SnSSe in Cm, -2% uniaxial strain along [010] by PBE+D3(BJ) → lattice constant a 24.70 Å, lattice constant b 3.678 Å, lattice constant c 6.525 Å, density 5.330 g/cm³, mean distance to the nearest neighbour 2.625 Å, shortest distance from Sn to its first shell of neighbours 2.586 Å
AlB2N3 in P63/mmc by PBE0@PBE → calculated smallest direct gap 4.598 eV
Pt3PdGe2Si2 in Pm by rev-vdW-DF2 → density of states within about 0.2 eV of the Fermi level 0.254 states/eV per atom
YbNb2O6 in P4/mmm by MACE-MPA-0 (machine-learned potential) → formation energy -2.93 eV/atom
NiIn2 in P-3m1 by DFT-PBE → density of states within about 0.2 eV of the Fermi level 0.637 states/eV per atom, mean Fermi velocity 5.899 10⁵ m/s
Sn2CGe in P-4m2, at 2 GPa by PET-OMat-S (machine-learned potential) → lowest optical phonon at the zone centre (negative if imaginary) 77.61 cm⁻¹
ScAl2B3N6 in Amm2 by DFT (LDA) (remark: doubtful) → electron effective mass 1.32 m_e
Ni2GeSi in P2_1/m, -1.2% uniaxial strain along [100] by CHGNet 0.3.0 (machine-learned potential) → volume 12.9 Å³/atom